Calculated properties

Within transition-state theory on r2SCAN+rVV10, MoCl5 adsorbed on a full inhibitor layer of 1-octanethiol (bound by OctSH + OH* → C8H17S* + H2O; 4.5 per nm²), less one molecule per cell, on non-crystalline Al$_{2}$O$_{3}$ with 7.2 surface OH groups per square nanometer (1.11 nm² periodic slab, gas held at 10 Pa) (remark: not checked against measurements; one patch of a glass that a learned potential made; the slab has a lower form; with estimated vibrations) is found to have a log10 of the equilibrium fractional coverage of the molecular (non-dissociated) precursor state at 400 °C, ignoring its reactions of -5.7.
Within PBE0-D3(BJ)//ωB97X-D3(BJ), the O⁻ + MnBr⁺ ion-pair channel of gas-phase MnOBr under electron impact (remark: not checked against measurements) is found to have a 0 K thermochemical threshold energy of 10.31 eV.